2H-MoS2 (P63/mmc), sulfur-site chlorine
functional: r2SCAN+rVV10
remark: the spin is unsure
unpaired electrons (charge +1): 0.0
unpaired electrons (charge 0): 1
local moment on the Cl atom (charge 0, in its PAW sphere): 0.06 μB

amorphous In-Ga-Zn oxide (In:Ga:Zn = 1:3:2), Ga atom (bonded to 5 O; 3.64 Å from the defect) at an O vacancy holding two H (charge +2; as one H on metal and a hydroxyl; the missing O was bonded to 1 Ga and 3 Zn; nearest metals Ga at 1.7 Å, Zn at 2.1 Å, Zn at 2.2 Å, Zn at 2.7 Å and Ga at 3.0 Å)
functional: DFT (r2SCAN)
remark: such values missed their lab check; a learned potential made the glass; includes a lasting rearrangement of the glass
quadrupole coupling C_Q of ⁷¹Ga: 31.0 MHz
field-gradient asymmetry η: 0.19